DFT results

HSE06 ΔSCF on r²SCAN+rVV10 geometries gives a surface Hf atom (bonded to 6 O, and to F of the adsorbate; 3.7 Å below the adsorbate-free surface's top heavy atom) beside intact adsorbed WF6 on amorphous HfO2 with 6.7 F per nm² (coverage 0.84 per nm²) (remark: its lab check passed, but had no case like this; one small patch, and a learned potential made the glass; the surface is metastable, as it has a lower form; a bond of the surface opens; less sure for a transition metal in a compound) a hafnium 4f7/2 core-electron binding energy shift (ΔCEBE) from the same level in the substrate of 0.36 eV.